First-principles data

Compound; Space group; System; Method; Remark; Result
Mo3WTi2C6; P-3m1; -; HSE06; -; calculated band gap 0.0 eV
Ag2CuIn3; P3m1; -; vdW-DF; doubtful: it includes the strain energy of another functional's geometry; formation energy 0.2 eV/atom
MnCuCs2I5Cl; Fmm2; parallel spin alignment; LDA; -; volume 33 Å³/atom
CrCs2ClBr5; I4mm; spin-unpolarized; WC; -; density of states within about 0.4 eV of the Fermi level 0.906 states/eV per atom
CdZnGe2P3As; P1; -; HSE06; -; "calculated smallest direct gap 1.639 eV; median energy of the optical transitions 4.611 eV"
YGe3; I4/mmm; with the lattice vectors of YSi3; optB88-vdW; -; calculated band gap 0.0 eV
SnAg2BaSe2Te2; Fmm2; -; LDA; doubtful: it includes the strain energy of another functional's geometry; formation energy -0.5 eV/atom
Ti2FeS4; Fd-3m; -; optB88-vdW; -; "density of states within about 0.4 eV of the Fermi level 0.949 states/eV per atom; largest spin moment on one atom 2.766 μB"
AgNi4; I4/m; -; EAM (force field); -; lowest optical phonon at the zone centre (negative if imaginary) 139.3 cm⁻¹
TaW2Mo5; P4/mmm; -; EAM (force field); -; bulk modulus 277 GPa
Sr3PbS4; P4/mmm; on the lattice of Sr3CaS4; mBEEF; -; hole mass (harmonic mean over directions) 0.254 m_e
RhCs2Br5; P4/mmm; -; r2SCAN; -; formation energy -1.4 eV/atom
HfZrTi2Se8; -; sheet, +1% uniaxial strain in its plane, at right angles to a shortest lattice vector, other dimensions held; r2SCAN; -; "energy relative to the unstrained cell 0.779 meV/atom; uniaxial stress, positive in tension 0.729 N/m"
Zn6Co3Ta2Hf; Cmm2; -; HSE06; doubtful: it includes the strain energy of another functional's geometry; formation energy 0.1 eV/atom
AgCsO2; Pmmm; -; PBEsol+D3(BJ); doubtful; hole mass (harmonic mean over directions) 1.929 m_e
Cu3Au-type Ni3Pt; -; (111)-plane biaxial strain: -1%; r2SCAN; -; "density of states within about 0.2 eV of the Fermi level 1.177 states/eV per atom; mean Fermi velocity 3.071 10⁵ m/s; spin polarisation near the Fermi level -74.53 %; largest spin moment on one atom 0.901 μB"
AlRbP; C2/m; [010] axis strained by +1.6%, remaining dimensions unchanged; PBEsol; -; calculated smallest direct gap 0.991 eV
MoPdSe4; P21/c; -; r2SCAN; -; "lattice constant a 6.115 Å; lattice constant b 6.197 Å; lattice constant c 6.219 Å; density 7.304 g/cm³; mean distance to the nearest neighbour 2.513 Å; β of the conventional cell 90.01 °"
Rh3Ca2P; R-3m; -; PET-OMat-S (machine-learned potential); without LO-TO splitting; highest zone-center phonon 273 cm-1
ZnPd2RuSc4; R-3m; -; r²SCAN+rVV10; -; volume 17 Å³/atom
CuCo3Zr8; C222; (010) in-plane biaxial strain of +1%, no out-of-plane cell relaxation; MACE-MPA-0 (machine-learned potential); -; "energy relative to the unstrained cell 2.835 meV/atom; mean in-plane stress, positive in tension 2.381 GPa"
Tl3AgNa2S6; C2/m; (001)-plane biaxial strain: +2.25%; HSE06; -; "longest distance from Na to its first shell of neighbours 2.988 Å; strain normal to the (001) plane -1.524 %"
tetragonal urea (CH4N2O); -; external pressure of 4 GPa; HSE06+D3; -; change in volume -13.46 %
Lu2TeS; P6_3/mmc; -; SCAN+rVV10; -; formation energy -1.7 eV/atom